Y₂RuZn₂ (C2/m) was studied in r2SCAN meta-GGA, where its maximum ρλ over the transport axes equals 25.8 ×10⁻¹⁶ Ω m².